Within revTPSS, In2AlGaTe4 (space group Cm, #8) (remark: doubtful: it includes the strain energy of another functional's geometry) is found to have an E_form of -0.29 eV atom⁻¹. ZrHf2Ru3 (space group P4/mmm, #123) (constrained to the ZrTi2Ru3 lattice) was studied in optB88-vdW, where its near-Fermi-level density of states (DOS, window half-width ≈ 0.2 eV) equals 0.265 states/eV per atom. Within rVV10, Pb3Zn2Te5 (space group R3m, #160) is found to have an orientationally averaged effective hole mass (harmonic average) of 0.500 m_e. BaSeI (space group Immm, #71) was studied in DFT-LDA, where its me* equals 0.86 m_e. Within r2SCAN meta-GGA, Rb2AuH5 (space group I4mm, #107) (under biaxial strain of +1.2% in the (001) plane) is found to have a lowest zone-center optical phonon frequency (negative if imaginary) of 62.49 1/cm. Within r2SCAN meta-GGA, CoHgC4N4Se3S (space group P1, #1) (remark: doubtful) is found to have an orientationally averaged effective hole mass (harmonic average) of 2.527 m_e. Within HSE06 hybrid DFT, YAgAs (space group P63/mmc, #194) is found to have a lowest zone-center optical phonon frequency (negative if imaginary) of 67.86 1/cm. Within DFT (PBEsol), SiGe8C (space group R3m, #160) is found to have an E_form of 0.27 eV atom⁻¹. Au3Ag2In (space group P-6m2) was studied in HSEsol, where its near-Fermi-level density of states (DOS, window half-width ≈ 0.2 eV) equals 0.237 states/eV per atom. Within r2SCAN meta-GGA, LaScNi2Sn2 (space group P-3m1, #164) (+1.5% shear deformation between [11-20] and [0001]) is found to have a mean nearest-neighbour (NN) spacing of 2.746 Å, a min. Sn–1NN distance of 2.584 Å and a longest center-to-vertex distance in the Sn coordination polyhedron of 3.359 Å. LaTi2SnC (space group P4/mmm, #123) was studied in WC (remark: doubtful: it includes the strain energy of another functional's geometry), where its E_form equals -0.29 eV atom⁻¹. Sr3InO (space group Pm-3m, #221) (constrained to the Ba3InO lattice) was studied in DFT (PBEsol) (remark: doubtful), where its lowest zone-center optical phonon frequency (negative if imaginary) equals -29.85 1/cm.